1. tetragonal Na6ZrO5 (space group I4mm, tetragonal): r2SCAN, of the electrons alone, at long wavelengths refractive index n 1.717, birefringence 0.027
2. tetragonal Be3ZnPo4 (space group I-42m, tetragonal): r2SCAN, of the electrons alone refractive index n 2.998, birefringence 0.020
3. trigonal Na3TlF6 (space group P-31c, trigonal): r2SCAN, of the electrons alone, at long wavelengths refractive index n 1.420, birefringence 0.013
4. K3Li(SO4)2 (space group P-3m1): r2SCAN, of the electrons alone, at long wavelengths refractive index n 1.530, birefringence 0.011
5. BaGa2Si2O8 (space group C2/c): r2SCAN, of the electrons alone, at long wavelengths refractive index n 1.644, birefringence 0.016
6. cubic ordered BaHf0.5Ti0.5O3 (space group Fm-3m, cubic): PBEsol, of the electrons alone, at long wavelengths refractive index n 2.360, birefringence 0.000
7. cubic Cs2YCuBr6 (space group Fm-3m, cubic): r2SCAN, of the electrons alone refractive index n 1.907, birefringence 0.000
8. Pb2MgF6 (space group Aea2): r2SCAN, of the electrons alone, at long wavelengths refractive index n 1.757, birefringence 0.049
9. tetragonal Cs2AgCl (space group P4/mmm, tetragonal): r2SCAN, of the electrons alone refractive index n 2.184, birefringence 0.341
10. ReSbO6 (space group R-3): r2SCAN, of the electrons alone, at long wavelengths refractive index n 2.468, birefringence 0.057
11. cubic double perovskite Rb2NaBiF6: r2SCAN, of the electrons alone, at long wavelengths refractive index n 1.500, birefringence 0.000
12. K4Ba5W7O28 (space group P-4): r2SCAN, of the electrons alone, at long wavelengths refractive index n 1.725, birefringence 0.013
13. monoclinic Cd3UO6 (space group P21/c, monoclinic): r2SCAN, of the electrons alone, at long wavelengths refractive index n 2.217, birefringence 0.060
14. hexagonal ordered K0.5Na0.5CaBO3 (space group P-6, hexagonal): r2SCAN, of the electrons alone, at long wavelengths refractive index n 1.641, birefringence 0.050
15. NaSr4B3N6 (space group Im-3m): r2SCAN, of the electrons alone, at long wavelengths refractive index n 1.954, birefringence 0.000
16. orthorhombic ordered K0.7Na0.3Cl (space group Cmmm, orthorhombic): r2SCAN, of the electrons alone, at long wavelengths refractive index n 1.512, birefringence 0.002
17. hexagonal KNO3 (space group P63mc, hexagonal): r2SCAN, of the electrons alone, at long wavelengths refractive index n 1.440, birefringence 0.162; vs lab value: KNO3 (Pnma): refractive index = 1.335 (at 589 nm, lower of two listed indices); KNO3 (niter, Pnma): size of the birefringence = 0.172 (single crystal, at 589 nm)
18. SnSiF6 (space group P1): PBEsol, of the electrons alone, at long wavelengths refractive index n 1.604, birefringence 0.055
19. cubic perovskite CsSrF3: r2SCAN, of the electrons alone, at long wavelengths refractive index n 1.471, birefringence 0.000
20. two-layer pseudowollastonite (CaSiO3) (space group C2/c, monoclinic): r2SCAN, of the electrons alone, at long wavelengths refractive index n 1.648, birefringence 0.040; vs lab value: refractive index = 1.611 (pseudowollastonite, at 589 nm); CaSiO3 (wollastonite, P-1): size of the birefringence = 0.014 (at 589 nm, gamma minus alpha)
21. orthorhombic NaClO4 (space group Cmcm): r2SCAN, of the electrons alone, at long wavelengths refractive index n 1.473, birefringence 0.015; vs lab value: refractive index = 1.4617 (orthorhombic, single listed value), size of the birefringence = 0.012
22. monoclinic PdPtSn2Se2 (space group P21, monoclinic): r2SCAN, of the electrons alone, at long wavelengths refractive index n 4.882, birefringence 0.167
23. M'-LuTaO4 (space group P2/c, monoclinic): r2SCAN, of the electrons alone, at long wavelengths refractive index n 2.099, birefringence 0.082
24. rhombohedral HfHF3 (space group R-3m, rhombohedral): r2SCAN, of the electrons alone, at long wavelengths refractive index n 1.938, birefringence 0.553
25. orthorhombic Ti2O3F2 (space group Cmmm, orthorhombic): r2SCAN, of the electrons alone, at long wavelengths refractive index n 2.153, birefringence 0.568
26. tetragonal Rb2SrTa2O7 (space group I4/mmm, tetragonal): r2SCAN, of the electrons alone, at long wavelengths refractive index n 1.969, birefringence 0.106
27. monoclinic Ca2V2O7 (space group C2/m, monoclinic): r2SCAN, of the electrons alone, at long wavelengths refractive index n 1.867, birefringence 0.087
28. tetragonal NaSi2BO6 (space group I41/a, tetragonal): r2SCAN, of the electrons alone, at long wavelengths refractive index n 1.546, birefringence 0.009
29. tetragonal CaCd(SeCN)4 (space group I-4, tetragonal): r2SCAN, of the electrons alone, at long wavelengths refractive index n 1.840, birefringence 0.113
30. monoclinic NaAl(SO4)2 (space group C2/m, monoclinic): r2SCAN, of the electrons alone, at long wavelengths refractive index n 1.550, birefringence 0.023
31. arsenopyrite-type FeAsSe: r2SCAN, of the electrons alone refractive index n 4.445, birefringence 0.296
32. cubic RhPSe (space group P213, cubic): r2SCAN, of the electrons alone, at long wavelengths refractive index n 4.180, birefringence 0.000